{"compound": "La4AlSbN", "space_group": "Cmcm", "method": "r²SCAN+rVV10", "g(E_F) [per eV per atom]": 0.70}
{"compound": "BaRu2Ga2C", "space_group": "P4/mmm", "method": "r2SCAN", "imaginary dielectric function ε_2 (interband only) at 0.5 eV": 25, "imaginary dielectric function ε_2 (interband only) at 0.75 eV": 23, "imaginary dielectric function ε_2 (interband only) at 1 eV": 27, "imaginary dielectric function ε_2 (interband only) at 1.25 eV": 29, "imaginary dielectric function ε_2 (interband only) at 1.5 eV": 20, "imaginary dielectric function ε_2 (interband only) at 2 eV": 16}